Calculations on Al(CH3)2F on Mo(321) with detailed balance with unit sticking on RPBE//rev-vdW-DF2 (remark: the same calculation in rev-vdW-DF2 missed its lab check on binding energies) yield a log10 k_des(200 °C) in s⁻¹ of 5.2, a log10 k_des(300 °C) in s⁻¹ of 7.5 and a log10 k_des(400 °C) in s⁻¹ of 9.1.

With detailed balance with unit sticking on rev-vdW-DF2, we obtain for CH4/t-MoSi2(112) (Si-terminated) (remark: this method missed its lab check on binding energies) a log10 k_des(200 °C) in s⁻¹ of 11.3, a log10 k_des(300 °C) in s⁻¹ of 11.3 and a log10 k_des(400 °C) in s⁻¹ of 11.3.

Calculations on Al(Me-amd)(CH3)2 adsorbed on Ru(0001) (Me-amd: N,N'-dimethylacetamidinate) with detailed balance with unit sticking on rev-vdW-DF2 (remark: this method missed its lab check on binding energies; a bond is so stretched that an adsorbate may be little more than its pieces; some starts fell apart, so it may be short-lived) yield a log10 k_des(200 °C) in s⁻¹ of -6.6, a log10 k_des(300 °C) in s⁻¹ of -1.6 and a log10 k_des(400 °C) in s⁻¹ of 1.8.

With detailed balance with unit sticking on optB88-vdW//rev-vdW-DF2, we obtain for CH4 on Ir(211) (remark: the same calculation in rev-vdW-DF2 missed its lab check on binding energies) a log10 k_des(200 °C) in s⁻¹ of 11.6, a log10 k_des(300 °C) in s⁻¹ of 11.9 and a log10 k_des(400 °C) in s⁻¹ of 12.0.

With detailed balance with unit sticking on r2SCAN+rVV10//rev-vdW-DF2, we obtain for CH3NCH2 adsorbed on Si-terminated C54-TiSi2(111) (remark: the same calculation in rev-vdW-DF2 missed its lab check on binding energies) a log10 k_des(200 °C) in s⁻¹ of -1.4, a log10 k_des(300 °C) in s⁻¹ of 1.9 and a log10 k_des(400 °C) in s⁻¹ of 4.3.